DFT results

According to PBEsol with a finer k-mesh on r2SCAN+rVV10 geometries, a Pca2_1 ZrO2(001) ferroelectric capacitor with Ni-terminated NiSi2(001) electrodes under short-circuit boundary conditions (8 cation planes thick, fluorite-type NiSi2 strained to fit the film, abrupt single-domain model, polarization counted from cubic fluorite) (remark: the same calculation in HSE06 missed its lab check; the electrode is strained by up to 5.8%) has an electron barrier height for polarization directed away from the interface of 2.05 eV, an electron Schottky barrier height with polarization pointing toward the interface of 2.16 eV, a hole barrier height for polarization directed away from the interface of 1.77 eV and a hole Schottky barrier height with polarization pointing toward the interface of 1.66 eV. According to PBEsol on r2SCAN+rVV10 geometries, a shorted MFM stack of CoAl(110)/o-ZrO2(001) (Pca21)/CoAl(110) (8 cation planes thick, CsCl-type CoAl strained to fit the film, abrupt single-domain model, polarization counted from cubic fluorite) (remark: the same calculation in HSE06 missed its lab check; the electrode is strained by up to 6.5%; sensitive to spin) has an electron barrier height for polarization directed away from the interface of 1.03 eV, an electron Schottky barrier height with polarization pointing toward the interface of 1.75 eV, a hole barrier height for polarization directed away from the interface of 2.82 eV and a hole Schottky barrier height with polarization pointing toward the interface of 2.11 eV. According to r2SCAN+rVV10, a short-circuited RuAl(001)/Al0.67Sc0.33N(0001)/RuAl(001) capacitor with a wurtzite film and Ru-terminated electrodes (8 cation planes thick, ordered alloy with zigzag chains of the rarer cation, CsCl-type RuAl strained to fit the film, abrupt single-domain model) (remark: the same calculation in HSE06 missed its lab check; the electrode is strained by up to 5.5%) has an electron barrier height for polarization directed away from the interface of 1.42 eV, an electron Schottky barrier height with polarization pointing toward the interface of 0.78 eV, a hole barrier height for polarization directed away from the interface of 1.73 eV and a hole Schottky barrier height with polarization pointing toward the interface of 2.37 eV. At the spin-polarized r2SCAN+rVV10 on geometries relaxed without spin level, a shorted metal-ferroelectric-metal structure of Pca2_1 ZrO2(111) with Ti(0001) as top and bottom electrodes (6 cation planes thick, hcp Ti strained to fit the film, single domain, polarization counted from cubic fluorite) (remark: the same calculation in HSE06 missed its lab check; the electrode is strained by up to 7.4%; an electrode reconstructed; an interface reacted) shows an electron barrier height for polarization directed away from the interface of 0.88 eV, an electron Schottky barrier height with polarization pointing toward the interface of 0.99 eV, a hole barrier height for polarization directed away from the interface of 3.49 eV and a hole Schottky barrier height with polarization pointing toward the interface of 3.38 eV. At the RPBE on r2SCAN+rVV10 geometries level, a shorted metal-ferroelectric-metal structure of Pca2_1 Hf0.5Zr0.5O2(001) with W(110) as top and bottom electrodes (8 cation planes thick, ordered alloy, bcc W strained to fit the film, abrupt single-domain model, polarization counted from cubic fluorite, with La in place of all the outermost cations and 1/2 O removed for each outermost cation at its top interface, polarized toward the top interface) (remark: the same calculation in HSE06 missed its lab check) shows an electron barrier height for polarization directed away from the interface of 1.32 eV, an electron Schottky barrier height with polarization pointing toward the interface of 1.40 eV, a hole barrier height for polarization directed away from the interface of 2.82 eV and a hole Schottky barrier height with polarization pointing toward the interface of 2.74 eV. At the TASK on r2SCAN+rVV10 geometries level, tetragonal (P4mm) PbTiO3(001) sandwiched between short-circuited Pt(001) electrodes (17 cation planes thick, ending in PbO, fcc Pt strained to fit the film, single domain, with Ba in place of all the outermost cations at its top interface, polarized toward the top interface) (remark: the same calculation in HSE06 missed its lab check; carriers spilled into the film in r2SCAN+rVV10, so barriers and fields reflect a pinned band edge, not the interface) shows an electron barrier height for polarization directed away from the interface of 1.43 eV, an electron Schottky barrier height with polarization pointing toward the interface of 0.00 eV, a hole barrier height for polarization directed away from the interface of 1.07 eV and a hole Schottky barrier height with polarization pointing toward the interface of 2.50 eV. At the PBEsol with a finer k-mesh on r2SCAN+rVV10 geometries level, a shorted capacitor of tetragonal (P4mm) PbTiO3 (001) between SrO-ended SrRuO3(001) electrodes (21 cation planes thick, ending in TiO2, cubic perovskite SrRuO3 strained to fit the film, abrupt single-domain model) (remark: the same calculation in HSE06 missed its lab check; sensitive to spin; carriers spilled into the film in r2SCAN+rVV10, so barriers and fields reflect a pinned band edge, not the interface) shows an electron barrier height for polarization directed away from the interface of 1.24 eV, an electron Schottky barrier height with polarization pointing toward the interface of -0.14 eV, a hole barrier height for polarization directed away from the interface of 0.35 eV and a hole Schottky barrier height with polarization pointing toward the interface of 1.74 eV. At the HSE06 band edges on the r2SCAN+rVV10 line-up level, tetragonal (P4mm) BaTiO3(001) sandwiched between short-circuited Fe(001) electrodes (17 cation planes thick, ending in BaO, bcc Fe strained to fit the film, abrupt single-domain model) (remark: this method missed its lab check; sensitive to the k-mesh; carriers spilled into the film in r2SCAN+rVV10, so barriers and fields reflect a pinned band edge, not the interface) shows an electron barrier height for polarization directed away from the interface of 0.17 eV, an electron Schottky barrier height with polarization pointing toward the interface of 0.20 eV, a hole barrier height for polarization directed away from the interface of 3.14 eV and a hole Schottky barrier height with polarization pointing toward the interface of 3.11 eV. According to r2SCAN+rVV10, a shorted capacitor of polar (Pca21) HfO2 (001) between O-ended RuO2(100) electrodes (8 cation planes thick, rutile RuO2 strained to fit the film, abrupt single-domain model, polarization counted from cubic fluorite) (remark: the same calculation in HSE06 missed its lab check; an electrode reconstructed; sensitive to spin) has an electron barrier height for polarization directed away from the interface of 4.08 eV, an electron Schottky barrier height with polarization pointing toward the interface of 2.37 eV, a hole barrier height for polarization directed away from the interface of 0.85 eV and a hole Schottky barrier height with polarization pointing toward the interface of 2.56 eV. According to LDA on r2SCAN+rVV10 geometries, a shorted SrRuO3(001)/BaTiO3(001)/SrRuO3(001) MFM stack (tetragonal P4mm ferroelectric, RuO2 electrode termination) (17 cation planes thick, ending in BaO, at -2% biaxial strain, cubic perovskite SrRuO3 strained to fit the film, abrupt single-domain model) (remark: the same calculation in HSE06 missed its lab check; sensitive to spin; carriers spilled into the film in r2SCAN+rVV10, so barriers and fields reflect a pinned band edge, not the interface) has an electron barrier height for polarization directed away from the interface of 0.93 eV, an electron Schottky barrier height with polarization pointing toward the interface of -0.24 eV, a hole barrier height for polarization directed away from the interface of 0.87 eV and a hole Schottky barrier height with polarization pointing toward the interface of 2.03 eV. According to HSE06 band edges on the r2SCAN+rVV10 line-up, a shorted capacitor of polar (Pca21) Hf0.5Zr0.5O2 (001) between Mo(110) electrodes (8 cation planes thick, ordered alloy, bcc Mo strained to fit the film, abrupt single-domain model, polarization counted from cubic fluorite, with W in place of all the outermost cations and 1 O added for each outermost cation at its top interface, polarized away from the top interface) (remark: this method missed its lab check; the film became distorted at an interface) has an electron barrier height for polarization directed away from the interface of 2.66 eV, an electron Schottky barrier height with polarization pointing toward the interface of 1.89 eV, a hole barrier height for polarization directed away from the interface of 3.13 eV and a hole Schottky barrier height with polarization pointing toward the interface of 3.90 eV. According to RPBE on r2SCAN+rVV10 geometries, a wurtzite Al0.67Sc0.33N(0001) capacitor with short-circuited Al(111) electrodes (8 cation planes thick, ordered alloy with zigzag chains of the rarer cation, fcc Al strained to fit the film, abrupt single-domain model, with 1/3 N removed for each outermost cation at its top interface, polarized away from the top interface) (remark: the same calculation in HSE06 missed its lab check) has an electron barrier height for polarization directed away from the interface of 0.66 eV, an electron Schottky barrier height with polarization pointing toward the interface of 0.98 eV, a hole barrier height for polarization directed away from the interface of 2.31 eV and a hole Schottky barrier height with polarization pointing toward the interface of 1.99 eV. At the spin-polarized r2SCAN+rVV10 on geometries relaxed without spin level, a Pca2_1 Hf0.5Zr0.5O2(111) ferroelectric capacitor with V-terminated VN(111) electrodes under short-circuit boundary conditions (6 cation planes thick, ordered alloy, rock-salt VN strained to fit the film, abrupt single-domain model, polarization counted from cubic fluorite) (remark: the same calculation in HSE06 missed its lab check; the electrode is strained by up to 6.9%; an electrode reconstructed) shows an electron barrier height for polarization directed away from the interface of 1.02 eV, an electron Schottky barrier height with polarization pointing toward the interface of 0.96 eV, a hole barrier height for polarization directed away from the interface of 3.59 eV and a hole Schottky barrier height with polarization pointing toward the interface of 3.65 eV. At the PBEsol with a finer k-mesh on r2SCAN+rVV10 geometries level, the TiB2(0001)/w-AlN(0001)/TiB2(0001) junction in short circuit with Ti termination of both electrodes (8 cation planes thick, AlB2-type TiB2 strained to fit the film, abrupt single-domain model) (remark: the same calculation in HSE06 missed its lab check) shows an electron barrier height for polarization directed away from the interface of 0.37 eV, an electron Schottky barrier height with polarization pointing toward the interface of 2.25 eV, a hole barrier height for polarization directed away from the interface of 3.90 eV and a hole Schottky barrier height with polarization pointing toward the interface of 2.02 eV. According to self-consistent HSE06 on r2SCAN+rVV10 geometries, a wurtzite Al0.67Sc0.33N(0001) capacitor with short-circuited Pt(111) electrodes (8 cation planes thick, ordered alloy with zigzag chains of the rarer cation, fcc Pt strained to fit the film, abrupt single-domain model) (remark: the same calculation in HSE06 missed its lab check; a hybrid is unreliable in the metal) has an electron barrier height for polarization directed away from the interface of 2.46 eV, an electron Schottky barrier height with polarization pointing toward the interface of 2.73 eV, a hole barrier height for polarization directed away from the interface of 1.79 eV and a hole Schottky barrier height with polarization pointing toward the interface of 1.53 eV. According to PBEsol with a finer k-mesh on r2SCAN+rVV10 geometries, a wurtzite GaN(0001) capacitor with short-circuited Ir(111) electrodes (8 cation planes thick, fcc Ir strained to fit the film, abrupt single-domain model) (remark: the same calculation in HSE06 missed its lab check; in GaN, electron barriers came out too high and hole barriers too low) has an electron barrier height for polarization directed away from the interface of 0.80 eV, an electron Schottky barrier height with polarization pointing toward the interface of 1.34 eV, a hole barrier height for polarization directed away from the interface of 1.10 eV and a hole Schottky barrier height with polarization pointing toward the interface of 0.57 eV. According to PBEsol on r2SCAN+rVV10 geometries, tetragonal (P4mm) PbTiO3(001) sandwiched between short-circuited Rh(001) electrodes (17 cation planes thick, ending in TiO2, fcc Rh strained to fit the film, abrupt single-domain model) (remark: the same calculation in HSE06 missed its lab check; carriers spilled into the film in r2SCAN+rVV10, so barriers and fields reflect a pinned band edge, not the interface) has an electron barrier height for polarization directed away from the interface of 0.49 eV, an electron Schottky barrier height with polarization pointing toward the interface of -0.34 eV, a hole barrier height for polarization directed away from the interface of 1.15 eV and a hole Schottky barrier height with polarization pointing toward the interface of 1.98 eV. According to r2SCAN+rVV10, a short-circuited HfN(111)/AlN(0001)/HfN(111) capacitor with a wurtzite film and Hf-terminated electrodes (8 cation planes thick, rock-salt HfN strained to fit the film, abrupt single-domain model) (remark: the same calculation in HSE06 missed its lab check) has an electron barrier height for polarization directed away from the interface of 0.65 eV, an electron Schottky barrier height with polarization pointing toward the interface of 2.29 eV, a hole barrier height for polarization directed away from the interface of 4.31 eV and a hole Schottky barrier height with polarization pointing toward the interface of 2.67 eV. According to PBEsol on r2SCAN+rVV10 geometries, a wurtzite AlN(0001) capacitor with short-circuited Ta(111) electrodes (8 cation planes thick, bcc Ta strained to fit the film, abrupt single-domain model) (remark: the same calculation in HSE06 missed its lab check; an electrode reconstructed) has an electron barrier height for polarization directed away from the interface of 2.09 eV, an electron Schottky barrier height with polarization pointing toward the interface of 2.16 eV, a hole barrier height for polarization directed away from the interface of 2.13 eV and a hole Schottky barrier height with polarization pointing toward the interface of 2.07 eV. According to r2SCAN+rVV10, a short-circuited capacitor of tetragonal P4mm KNbO3(001) with Rh-terminated RhAl(001) electrodes (17 cation planes thick, ending in KO, CsCl-type RhAl strained to fit the film, abrupt single-domain model) (remark: the same calculation in HSE06 missed its lab check; the electrode is strained by up to 5.6%; carriers spilled into the film in r2SCAN+rVV10, so barriers and fields reflect a pinned band edge, not the interface) has an electron barrier height for polarization directed away from the interface of 0.89 eV, an electron Schottky barrier height with polarization pointing toward the interface of -0.02 eV, a hole barrier height for polarization directed away from the interface of 1.08 eV and a hole Schottky barrier height with polarization pointing toward the interface of 1.99 eV. According to PBEsol on r2SCAN+rVV10 geometries, a short-circuited capacitor of tetragonal P4mm BaTiO3(001) with Rh-terminated RhAl(001) electrodes (16 cation planes thick, ending in TiO2 below and BaO above, CsCl-type RhAl strained to fit the film, abrupt single-domain model, polarized toward the top interface, reached by spontaneous reversal from the opposite polarity) (remark: the same calculation in HSE06 missed its lab check; the electrode is strained by up to 5.7%; a band edge may be pinned at the Fermi level) has an electron barrier height for polarization directed away from the interface of 0.22 eV, an electron Schottky barrier height with polarization pointing toward the interface of 0.40 eV, a hole barrier height for polarization directed away from the interface of 1.61 eV and a hole Schottky barrier height with polarization pointing toward the interface of 1.43 eV. According to LDA on r2SCAN+rVV10 geometries, a shorted metal-ferroelectric-metal structure of Pca2_1 Hf0.5Zr0.5O2(111) with Ru(0001) as top and bottom electrodes (6 cation planes thick, ordered alloy, hcp Ru strained to fit the film, abrupt single-domain model, polarization counted from cubic fluorite, with Si in place of all the outermost cations at its top interface, polarized toward the top interface) (remark: the same calculation in HSE06 missed its lab check; the film became distorted at an interface) has an electron barrier height for polarization directed away from the interface of 1.54 eV, an electron Schottky barrier height with polarization pointing toward the interface of 1.94 eV, a hole barrier height for polarization directed away from the interface of 2.32 eV and a hole Schottky barrier height with polarization pointing toward the interface of 1.92 eV. According to PBEsol on r2SCAN+rVV10 geometries, a shorted capacitor of wurtzite AlN (0001) between Cr(110) electrodes (8 cation planes thick, bcc Cr strained to fit the film, abrupt single-domain model) (remark: the same calculation in HSE06 missed its lab check) has an electron barrier height for polarization directed away from the interface of 1.72 eV, an electron Schottky barrier height with polarization pointing toward the interface of 2.47 eV, a hole barrier height for polarization directed away from the interface of 2.52 eV and a hole Schottky barrier height with polarization pointing toward the interface of 1.77 eV. According to r2SCAN+rVV10, a wurtzite Al0.75Sc0.25N(0001) capacitor with short-circuited Cu(111) electrodes (8 cation planes thick, ordered alloy with zigzag chains of the rarer cation, fcc Cu strained to fit the film, abrupt single-domain model) (remark: the same calculation in HSE06 missed its lab check) has an electron barrier height for polarization directed away from the interface of 2.12 eV, an electron Schottky barrier height with polarization pointing toward the interface of 2.20 eV, a hole barrier height for polarization directed away from the interface of 1.98 eV and a hole Schottky barrier height with polarization pointing toward the interface of 1.91 eV.